We ran hybrid DFT (HSE06) on Re_{Ti} in rutile TiO2 (P42/mnm) (charge 0, spin 3/2, about D2h symmetry, nucleus: Ti with 6 O at 1.92 to 2.00 Å, 2.99 Å from the atom with the most spin, mean of 2 alike) (remark: hardly checked against measurements for such a metal; much of the isotropic part may be the PAW potential's error; the orbital term is left out, and may be large) and found that its smallest-magnitude principal value of the ⁴⁷Ti hyperfine tensor is -2.06 MHz, its ⁴⁷Ti hyperfine matrix eigenvalue with the second-largest absolute value is -2.26 MHz, its ⁴⁷Ti principal hyperfine coupling constant (largest in magnitude) is -2.40 MHz and its core spin-polarisation contribution to the ⁴⁷Ti Fermi contact term is 0.40 MHz.